Q: What does HSE06 give for trigonal BrCsO6Ti [#149] (lattice fixed to that of CsTiO6I)?
A: The computed bandgap energy is 2.49 eV.

Task: estimate the WC result for Nb3Rh [Pm-3n] (+0.75% biaxial strain in the (001) plane).
Answer: computed bandgap energy 0.00 eV
When unstrained Nb3Rh (A15, Pm-3n) is measured, the band gap is 0 eV (a metal, no gap).

Task: estimate the HSE06 result for monoclinic Cu4Ni [#12].
Answer: computed bandgap energy 0.00 eV
In the lab, Cu0.8Ni0.2 (alloy) shows a band gap of 0 eV (metallic, no gap).

Q: What does WC give for tetragonal Co4CuSc5 [#123]?
A: The computed bandgap energy is 0.00 eV.

Task: estimate the r²SCAN-L result for LaCaSi4 [P6/mmm].
Answer: computed bandgap energy 0.00 eV

Task: estimate the DD-r²SCANH result for tetragonal Cd2CuInS4 [#121].
Answer: computed bandgap energy 1.55 eV

Q: What does HSE06 give for tetragonal AlScZn2 [#123] (lattice fixed to that of ScZn2Ga)?
A: The computed bandgap energy is 0.00 eV.

Task: estimate the HSE12 result for cubic RhRu [#221].
Answer: computed bandgap energy 0.00 eV

Task: estimate the HSE06 result for tetragonal GeO4Si [#82].
Answer: computed bandgap energy 6.83 eV

Task: estimate the HSE06 result for PbSnSSe [P2/m].
Answer: computed bandgap energy 0.15 eV

Q: What does PBEsol give for orthorhombic aluminum orthovanadate [#63]?
A: The computed bandgap energy is 3.16 eV.

Task: estimate the DD-r²SCANH result for MgCl2 [I-42d].
Answer: computed bandgap energy 9.32 eV
As measured, MgCl2 (R-3m) has a band gap of 9.2 eV.

Q: What does GW (G0W0 from r²SCAN) give for monoclinic GaInN5ScY2 [#8]?
A: The computed bandgap energy is 2.35 eV.

Q: What does MS1 give for orthorhombic CdCs2S2 [#72] ((010)-plane biaxial strain: +0.8%)?
A: The computed bandgap energy is 2.82 eV.

Q: What does HSE06 give for NaInS2 [C2]?
A: The computed bandgap energy is 2.73 eV.
Experiment gives NaInS2 (R-3m) a band gap of 2.3 eV.

Q: What does LDA give for SnPb4S2Se3 [Imm2] (remark: doubtful: the gap is so narrow that the bands may be crossed or inverted)?
A: The computed bandgap energy is 0.03 eV.

Task: estimate the LDA result for triclinic In2MgS2SeTe [#1] (lattice fixed to that of MgGa2SeS2Te).
Answer: computed bandgap energy 1.26 eV

Task: estimate the HSE06 result for rhombohedral Ga3Mg2 [#166].
Answer: computed bandgap energy 0.00 eV

Q: What does r2SCAN give for tetragonal CaGeNi4P2 [#123]?
A: The computed bandgap energy is 0.00 eV.

Task: estimate the HSE06 result for rhombohedral CdH6Pt [#148].
Answer: computed bandgap energy 1.73 eV

Task: estimate the revPBE0 result for LiLa2AuO2Se2 [P-4m2].
Answer: computed bandgap energy 2.91 eV

Task: estimate the PBEsol result for Sc2InN3 [P-3m1] (-1.2% biaxial strain in the (0001) plane).
Answer: computed bandgap energy 0.87 eV

Task: estimate the HISS+SOC result for BaSrPb4Te6 [C2/m] (remark: doubtful: the step to a band edge, which was taken from another method's bands, may not hold here).
Answer: computed bandgap energy 1.06 eV

Task: estimate the r²SCAN+rVV10 result for monoclinic Cl6FeH [#12] (P = 2 GPa) (remark: doubtful: the gap is so narrow that the bands may be crossed or inverted).
Answer: computed bandgap energy 0.09 eV